Simulation summary

Ru at the Σ27 (115)[1-10] symmetric tilt grain boundary in fcc Cu, one solute atom per 1.00 nm²; r2SCAN (remark: not checked against measurements); free-surface segregation energy, ΔE<sub>seg</sub>^FS, relative to substitutional solute in bulk Cu, for the lowest-energy site on either fracture surface (negative = segregation favored) 0.01 eV